First-principles data

compound; system; theory; remark; result
clean (-111) surface of monoclinic HfO2; ordered monolayer of the phosphonic acid C12H27O3P (R-PO(OH)2 → RPO3H* + H*, R = dodecyl, H* on a surface anion), molecular coverage 4.58 nm⁻², 2 per periodic cell; optB88-vdW on rev-vdW-DF2 geometries; "not checked against measurements; a proton has passed between the heads, so the equation gives their average form"; energy change per molecule on reaction of the gas with the uncoated surface (negative if energy is released) -4.05 eV
bare Cu(111); ordered monolayer of the alkyne C12H5F17 (R-C≡CH → RCC* + ½ H2, R = 1H,1H,2H,2H-perfluorodecyl), 3.04 molecules per nm², 1 per cell; rev-vdW-DF2; not checked against measurements; "energy change per molecule on reaction of the gas with the uncoated surface (negative if energy is released) -1.31 eV; ΔE_rxn per unit area (vs uncoated surface + gas, negative if exothermic) -4.0 eV/nm²; work function Φ of the uncoated substrate 5.06 eV"